First-principles data

At the HSE06 (relaxed in HSE06) + transition-state theory with r²SCAN prefactors level, an O vacancy in amorphous In-Zn oxide (In:Zn = 1:1) (remark: a learned potential made the glass; not checked against measurements) shows a standard deviation over samples of the activation energy of the defect's diffusivity (charge +2, 100 to 400 °C) of 0.14 eV.

At the HISS + transition-state theory with r²SCAN prefactors level, O-vacancy defect in a-In-Ga-Zn-O of metal composition In:Ga:Zn = 2:1:1 (atomic) (remark: a learned potential made the glass; not checked against measurements) shows a standard deviation over samples of the activation energy of the defect's diffusivity (charge +2, 100 to 400 °C) of 0.20 eV.